Simulation summary

## pair of neutral Kr and Pd atoms in vacuum, collision: head-on, energy: CM frame, electronic state: lowest found
scalar-relativistic CCSD(T) results
remark: not checked against measurements
distance of closest approach (at 1 eV): 2.045 Å
distance of closest approach (at 3 eV): 1.876 Å
distance of closest approach (at 10 eV): 1.644 Å
distance of closest approach (at 30 eV): 1.405 Å
distance of closest approach (at 100 eV): 1.135 Å
distance of closest approach (at 300 eV): 0.905 Å

## an isolated pair of neutral F and Ga atoms, lowest electronic state found, head-on collision, by centre-of-mass energy
scalar-relativistic ωB97M-V results
remark: not checked against measurements
distance of closest approach (at 1 eV): 1.297 Å
distance of closest approach (at 3 eV): 1.259 Å
distance of closest approach (at 10 eV): 1.166 Å
distance of closest approach (at 30 eV): 1.026 Å
distance of closest approach (at 100 eV): 0.822 Å
distance of closest approach (at 300 eV): 0.604 Å

## pair of neutral Cd and Hf atoms in vacuum, collision: head-on, energy: CM frame, electronic state: lowest found
scalar-relativistic r2SCAN results
remark: not checked against measurements
distance of closest approach (at 300 eV): 0.962 Å
distance of closest approach (at 1000 eV): 0.727 Å
distance of closest approach (at 3000 eV): 0.535 Å

## pair of neutral La and W atoms in vacuum, collision: head-on, energy: CM frame, electronic state: lowest found
scalar-relativistic MP2 results
remark: not checked against measurements; lacks spin-orbit coupling, which matters here; less sure, as one determinant describes the pair poorly
distance of closest approach (at 300 eV): 1.005 Å

## pair of neutral Ne and Co atoms in vacuum, collision: head-on, energy: CM frame, electronic state: lowest found
scalar-relativistic LDA results
remark: not checked against measurements
distance of closest approach (at 1 eV): 1.720 Å
distance of closest approach (at 3 eV): 1.491 Å
distance of closest approach (at 10 eV): 1.265 Å
distance of closest approach (at 30 eV): 1.055 Å
distance of closest approach (at 100 eV): 0.811 Å
distance of closest approach (at 300 eV): 0.591 Å

## pair of neutral Ni and Cd atoms in vacuum, collision: head-on, energy: CM frame, electronic state: lowest found
scalar-relativistic CCSD(T) results
remark: not checked against measurements
distance of closest approach (at 1 eV): 2.034 Å
distance of closest approach (at 3 eV): 1.862 Å
distance of closest approach (at 100 eV): 1.091 Å
distance of closest approach (at 300 eV): 0.844 Å

## pair of neutral Ni and Se atoms in vacuum, collision: head-on, energy: CM frame, electronic state: lowest found
scalar-relativistic LDA results
remark: not checked against measurements
distance of closest approach (at 1 eV): 1.545 Å
distance of closest approach (at 3 eV): 1.496 Å
distance of closest approach (at 10 eV): 1.380 Å
distance of closest approach (at 30 eV): 1.211 Å
distance of closest approach (at 100 eV): 0.988 Å
distance of closest approach (at 300 eV): 0.788 Å

## pair of neutral Cd and Pt atoms in vacuum, collision: head-on, energy: CM frame, electronic state: lowest found
scalar-relativistic ωB97M-V results
remark: not checked against measurements; lacks spin-orbit coupling, which matters here
distance of closest approach (at 1 eV): 2.051 Å
distance of closest approach (at 3 eV): 1.940 Å
distance of closest approach (at 10 eV): 1.750 Å
distance of closest approach (at 30 eV): 1.525 Å
distance of closest approach (at 100 eV): 1.248 Å

## an isolated pair of neutral Al and Ru atoms, lowest electronic state found, head-on collision, by centre-of-mass energy
scalar-relativistic PBE0 results
remark: not checked against measurements
distance of closest approach (at 1000 eV): 0.514 Å
distance of closest approach (at 3000 eV): 0.3448 Å

## pair of neutral I and Tl atoms in vacuum, collision: head-on, energy: CM frame, electronic state: lowest found
scalar-relativistic CCSD(T) results
remark: not checked against measurements
distance of closest approach (at 300 eV): 1.051 Å
distance of closest approach (at 1000 eV): 0.787 Å
distance of closest approach (at 3000 eV): 0.577 Å

## pair of neutral Sb and Os atoms in vacuum, collision: head-on, energy: CM frame, electronic state: lowest found
scalar-relativistic LDA results
remark: not checked against measurements; lacks spin-orbit coupling, which matters here
distance of closest approach (at 1 eV): 1.858 Å
distance of closest approach (at 3 eV): 1.807 Å
distance of closest approach (at 10 eV): 1.686 Å
distance of closest approach (at 30 eV): 1.505 Å
distance of closest approach (at 100 eV): 1.246 Å

## pair of neutral O and Te atoms in vacuum, collision: head-on, energy: CM frame, electronic state: lowest found
scalar-relativistic CCSD(T) results
remark: not checked against measurements
distance of closest approach (at 1000 eV): 0.473 Å
distance of closest approach (at 3000 eV): 0.3054 Å